GeSb2Ti5 (I4/mcm, tetragonal) | r²SCAN | elastic constant (C11) 248 GPa | elastic constant (C12) 95.5 GPa | elastic constant (C13) 68.3 GPa | elastic constant (C33) 215 GPa | elastic constant (C44) 55.8 GPa | elastic constant (C66) 88.7 GPa
Na2MgB4N4H20 (I41/a) | r²SCAN | calculated band gap 5.6 eV